Calculated properties

(2×2)-O/Ru(0001) (0.25 ML, hcp hollow), surface Ru atom (bonded to H and 9 Ru; 1.2 Å below the adsorbate-free surface's top heavy atom; one of 2 alike) beside intact adsorbed Ta(NMe2)5, adsorption density 0.99 nm⁻² by r2SCAN on r2SCAN+rVV10 geometries => Q_Bader of Ru (ground state) 0.01 e, Bader charge on core-ionised Ru, counting the hole's positive charge -0.27 e